tetragonal (P42/nmc) HfO2 with Al on 6.25% of the cation sites and Ta on 6.25% of the cation sites, clamped to the polar phase's (001) plane at +2% biaxial strain, in its own lowest orientation, one quasi-random Hf28Al2Ta2O64 cell; LDA (remark: not checked against measurements; the tetragonal cell is distorted, and is tetragonal only on average); shortest lattice parameter of the pseudocubic cell: 4.968 angstrom; intermediate axis length of the pseudocubic unit cell: 5.040 angstrom; pseudocubic long-axis length: 5.282 angstrom
an extra Ir atom in amorphous Ta50N32O18, relaxed from the largest voids, mean over sites; r2SCAN (remark: not checked against measurements; a learned potential made the glass; the glass settled further at some sites); E_sol vs. bulk Ir: 0.65 eV
amorphous InGaO_x (In/Ga = 3/1), O atom (bonded to 3 In and 1 Ga; 3.79 Å from the defect) at an O vacancy holding one H (charge +1; as H on metal; the missing O was bonded to 3 In; nearest metals In at 2.0 Å, In at 2.1 Å, In at 2.2 Å, In at 3.7 Å and In at 3.7 Å); r2SCAN (remark: such values missed their lab check; a learned potential made the glass); ¹⁷O QCC (C_Q): 2.42 MHz; EFG tensor asymmetry: 0.27
hydrogen-terminated Ge(110) surface, reaction H* + H* → H2(g) (recombinative desorption) at two bonded surface atoms (Ge-H and Ge-H), surface supercell of 1.36 nm²; r2SCAN+rVV10 (remark: this method missed its lab check on barriers); activation energy: 2.46 eV; E_a,rev (from adsorbed products): 1.12 eV
the gas-phase abstraction SiH2I2 + H → SiH2I + HI; ωB97M-V//ωB97X-D3(BJ) (remark: this method missed its lab check on activation energies); doublet TS enthalpy relative to isolated reactants (T = 298 K): 22.7 kJ mol⁻¹
gaseous SiH2(SMe2), name: (dimethyl sulfide)dihydridosilicon; ωB97M-V//ωB97X-D3(BJ); Si 3p contribution to the orbital from which the electron is removed in vertical ionisation: 62 %; Si 3s contribution to the orbital from which the electron is removed in vertical ionisation: 23 %; H 1s contribution to the orbital from which the electron is removed in vertical ionisation: 9 %; rms radius of the orbital vacated by ionization without geometry relaxation: 1.7 angstrom
gaseous BMe2(CH2tBu)⁺, doublet, cation of: dimethyl(neopentyl)borane; ωB97X-D3(BJ); smallest boron–carbon internuclear separation (central atom to ligand): 1.536 angstrom; largest B–C separation between centre and ligand: 1.815 angstrom; θ_min(C–B–C): 113 degrees; widest angle at boron between two B–C bonds: 134 degrees
W (Im-3m), under (112)[11-1] shear, all other stress components relaxed; PBEsol; shear stress based on instantaneous area at a shear strain γ of 21%: 22.2 GPa; shear stress based on instantaneous area at a shear strain γ of 24.5%: 23.9 GPa; shear stress based on instantaneous area at a shear strain γ of 28%: 25.3 GPa
amorphous Si3N4 with 4.3 NH2 and 4.3 NH per nm², carrying the product of Ru(tmm)(CO)3 → Ru(tmm)(CO)2* + CO, reaction Ru(tmm)(CO)2* + H2 → Ru(tmm)(CO)2(H2) (which leaves the surface), 1.16 nm² cell, gas at 10 Pa; transition-state theory on r2SCAN+rVV10 (remark: not checked against measurements; a higher saddle may lie on the way; its edge-sharing tetrahedra may be unusually reactive; one patch of a glass that a learned potential made; the slab has a lower form); base-10 logarithm of the per-site net rate in s⁻¹ at 150 °C, assuming no competing reactions: -6.6; base-10 logarithm of the per-site net rate in s⁻¹ at 250 °C, assuming no competing reactions: -4.5; base-10 logarithm of the per-site net rate in s⁻¹ at 350 °C, assuming no competing reactions: -3.0; base-10 logarithm of the per-site net rate in s⁻¹ at 450 °C, assuming no competing reactions: -1.9
cyclo[CH2CH2CH2CHCH] adsorbed on Al-terminated Al3Ta(110); detailed balance with unit sticking on optB88-vdW//rev-vdW-DF2 (remark: the same calculation in rev-vdW-DF2 missed its lab check on binding energies); log10 k_des(200 °C) in s⁻¹: 10.6; log10 k_des(300 °C) in s⁻¹: 11.8; log10 k_des(400 °C) in s⁻¹: 12.6
gaseous TiCl3(OAc)⁺, doublet, cation of: (acetato)trichlorotitanium; ωB97X-D3(BJ); Hirshfeld charge of the titanium atom: 0.59 e; algebraically smallest Hirshfeld charge of an individual chlorine atom: 0.03 e; highest Hirshfeld charge on any Cl atom: 0.12 e; Hirshfeld charge on the acetato ligand: 0.14 e; unpaired spin population on titanium from Hirshfeld analysis: -0.01; lowest Hirshfeld spin population on a single Cl atom: 0.00
5-coordinate surface site on α-AlF3(01-12), reaction Al* + 3 F* + 3 SiBr4(g) → Al vacancy + AlBr3(g) + 3 SiFBr3(g) at a top Al atom (originally bonded to 5 F), cell area 1.92 nm²; r2SCAN+rVV10 (remark: this method missed its lab check on which materials etch); ΔE_rxn per atom removed (overall reaction): 4.72 eV
HfCoAs (Pnma), r2SCAN structure, axes b < a < c; HSE06 + Boltzmann transport with a constant mean free path (remark: not checked against measurements; its Fermi surface is small, so slight doping could change this greatly); transverse orbital magnetoresistance Δρ/ρ at Bλ = 100 T nm (averaged over three axes): 6.5 %; transverse orbital magnetoresistance Δρ/ρ at Bλ = 1000 T nm (averaged over three axes): 240 %; longitudinal orbital magnetoresistance Δρ/ρ at Bℓ = 100 T nm, averaged over three axes: 0.67 %; longitudinal orbital magnetoresistance Δρ/ρ at Bℓ = 1000 T nm, averaged over three axes: 7.8 %
Rh(C2H4)(PF3)2 on Al/Rh-terminated RhAl(110); r2SCAN+rVV10//rev-vdW-DF2 (remark: the same calculation in rev-vdW-DF2 missed its lab check); E_form (ref. Rh(s), CH4(g), HF(g), PH3(g), H2(g)): -4.02 eV
monoclinic HfO2 (P2_1/c), C-for-O substitution adjacent to a C-for-O substitution, minimum-energy configuration at every charge state; DD-r2SCAN (remark: not checked against measurements); P_min (q = +2, E_F at VBM), lowest principal value of the elastic dipole tensor P_ij (P > 0 for expansion): 1.6 eV; median eigenvalue of P_ij for q = +2 and E_F = E_v (positive = lattice expansion): 2.3 eV; highest elastic dipole principal value for the defect with charge +2, Fermi level at the top of the valence band (expansion positive): 10.2 eV
an O vacancy near the interface of amorphous HfO2 on amorphous InGaZnO4, 1.5 Å into the amorphous HfO2 from interface 2, total charge 0, reaction: the O vacancy + H2 → 2 H on its cations; HISS + transition-state theory with a kT/h prefactor (remark: one path at one site in one model; not checked against measurements); log10 k_−1 (k_−1 in s⁻¹, reverse step, ZPE-corrected) at 125 °C: -2.8; log10 k_−1 (k_−1 in s⁻¹, reverse step, ZPE-corrected) at 400 °C: 3.9
a Si dangling bond (backed by three Si) near the interface of Si2N2O on Si(001), 1.0 Å into the Si from interface 2, total charge 0, reaction: Si-H + H′2 → Si-H′ + HH′; HSE06 (remark: one path at one site in one model; this method missed its lab check); reactant-state energy measured from the neutral passivated site and a gas-phase H2 molecule at infinite separation: 0.82 eV; transition state (TS) energy with the non-interacting neutral passivated defect and H2 gas molecule as the reference: 2.70 eV; energy of the final configuration relative to an isolated uncharged passivated centre and one H2 molecule in vacuum: 0.82 eV
an isolated pair of neutral He and Ar atoms, lowest electronic state found, relative to the separate atoms; scalar-relativistic LDA (remark: the same calculation in r2SCAN missed its lab check on noble gases' repulsion below 80 eV); interaction potential at an internuclear distance of 0.05 Å: 7409.3 eV; interaction potential at an internuclear distance of 0.07 Å: 4742.3 eV; interaction potential at an internuclear distance of 0.1 Å: 2835.5 eV; interaction potential at an internuclear distance of 0.125 Å: 2004.9 eV; interaction potential at an internuclear distance of 0.15 Å: 1491.5 eV; interaction potential at an internuclear distance of 0.2 Å: 919.4 eV
4H-SiC, C self-interstitial adjacent to interstitial O, polytype 4H, defect charge -1, total spin 1/2, point group close to Cs; DD-PBE0 on HSE06 geometries; spin population summed over all C atoms: 0.80 electrons; spin population summed over all O atoms: 0.01 electrons; spin population summed over all Si atoms: 0.19 electrons
BH/Ni(111) adsorption system; rev-vdW-DF2; q_Bader(ads): 0.07 e; ΔΦ_ads at an area of 0.85 nm² per adsorbate: 0.05 eV; highest harmonic wavenumber of the adsorbate: 2537 cm⁻¹
Ta (Im-3m), freestanding 2.34-nm-thick (110)-oriented thin film, 10 ML thick; PBEsol on rescaled r2SCAN geometries (remark: this method missed its lab check on elements' work functions); workfunction ϕ: 4.83 eV
B–O bond scission of BO* to B* + O* over Rh(211); optB88-vdW//rev-vdW-DF2 (remark: not checked against measurements); reaction energy at infinite separation of the adsorbed species: 0.95 eV
Al(CH3)3 adsorbed on Al-terminated θ-CuAl2(001) precovered with 1.6 dmap per nm², 1.83 nm² cell, dmap: 1-dimethylamino-2-propoxide; optB88-vdW//rev-vdW-DF2 (remark: the same calculation in rev-vdW-DF2 missed its lab check on clean surfaces; the clean surface's cell may differ in width); change in adsorbate binding energy from the clean surface (positive = weakened, negative = strengthened): -0.10 eV
single gas-phase pair of neutral W atoms, lowest-energy state found, separate α and β spatial orbitals; scalar-relativistic r2SCAN; expectation value of S² at a separation of 0.45 Å: 0.00; expectation value of S² at a separation of 0.5 Å: 2.01; expectation value of S² at a separation of 0.6 Å: 2.00; expectation value of S² at a separation of 0.7 Å: 2.00; expectation value of S² at a separation of 0.8 Å: 0.95; expectation value of S² at a separation of 0.9 Å: 0.75
reaction Ti(CH3CH(CH3)O)4* → Ti(CH3CH(CH3)O)3(CH3C(CH3)O)* + H* on Al-terminated γ-TiAl(110); rev-vdW-DF2 (remark: this method missed its lab check); intrinsic activation energy of the surface step, from the adsorbed reactant: 1.63 eV; saddle-point energy with respect to the gaseous reactant: -1.66 eV
amorphous phase of In-Ga-Zn-O with 2:1:3 cation stoichiometry, Zn atom (bonded to 4 O; 3.94 Å from the defect) at an O vacancy holding one H (charge -1; as H on metal; the missing O was bonded to 1 In, 2 Ga and 1 Zn; nearest metals Ga at 1.3 Å, In at 1.7 Å, Zn at 2.7 Å, Ga at 3.1 Å and Zn at 3.3 Å); r2SCAN (remark: such values missed their lab check; a learned potential made the glass; metals trap two of the electrons, and in HSE06 such forms are almost never as stable as charge +1); ⁶⁷Zn quadrupolar coupling constant C_Q: 24.8 MHz; EFG tensor asymmetry: 0.53
complex of added H and an As dangling bond (back bonds to two Ga and one In) in the vicinity of the Al2O3–In0.5Ga0.5As(110) interface, 0.6 Å from interface 1 into the In0.5Ga0.5As, whose upper (110) face abuts Al2O3; TASK (remark: one site in one model; shallow levels aren't counted; a lower structure may be missing); lowest-energy charge state over the entire In0.5Ga0.5As bandgap: 0.00 e
reaction of H2O2 with Y(OH)2(H2O)–OY(OH)2(H2O) (model compound for Y2O3) in water that cleaves the Y–O linkage but not the reagent's O–O bond, pathway other than the lowest located, new ligand first coordinates at the metal center, 3 additional waters treated explicitly, 1 molar etchant; ωB97M-V/C-PCM//B3LYP-D4 (remark: this method missed its lab check; the metal has fewer neighbors than in many solids, so may react far more easily than its film; the metal may hold too few waters; ωB97M-V's barriers on metals are below measured ones; forms with a further bridge, which can be much lower, were left out); Gibbs energy of activation at 25 °C taken as the largest increase from the reactants or any preceding minimum: 65.3 kJ mol⁻¹
amorphous InGaZnO4, O atom (bonded to 2 Ga and 2 Zn; 3.41 Å from the defect) at an O vacancy (charge 0; the missing O was bonded to 2 Ga and 1 Zn; nearest metals Ga at 1.3 Å, Zn at 1.9 Å, Ga at 2.5 Å, Ga at 3.1 Å and Zn at 3.4 Å); HSE06 on r2SCAN geometries (remark: such values missed their lab check; a learned potential made the glass); ¹⁷O QCC (C_Q): 3.21 MHz
GaAs (F-43m) with Zn on 6.25% of the Ga sites (1.4×10²¹ cm⁻³), periodic array of neutral dopants, at the undoped r2SCAN lattice, no spin-orbit coupling; TASK on r2SCAN geometries (remark: the same calculation in HSE06 missed its lab check); theoretical ΔE_g (undoped host, same hole density, jellium background): 0.013 eV; absorption-edge blueshift for the pristine host with as many holes and a uniform compensating background: 0.648 eV; conductivity effective mass of the undoped host with an equal hole concentration in jellium: 0.429 m₀; unscreened free-carrier plasma energy of the dopant-free host under p-type jellium doping to the same carrier concentration: 2.10 eV
intermetallic NbAl3 (I4/mmm), O_i migration, along [001], the slowest diffusion direction; RPBE + harmonic transition-state theory on rescaled r2SCAN geometries and vibrations (remark: not checked against measurements); log10 of the diffusion coefficient in m²/s at 100 °C: -22.1; log10 of the diffusion coefficient in m²/s at 400 °C: -14.9; log10 of the diffusion coefficient in m²/s at 800 °C: -11.6; Arrhenius activation energy E_a of diffusion at 400 °C: 1.20 eV; log₁₀[D₀/(m² s⁻¹)] at 400 °C: -6.0
HfF4(100), reaction Hf* + F* + SiI4(g) → HfI* + SiFI3(g) at a top Hf atom (originally bonded to 6 F), 1.52 nm² cell; r2SCAN+rVV10 (remark: not checked against measurements); energy change on ligand uptake: -0.18 eV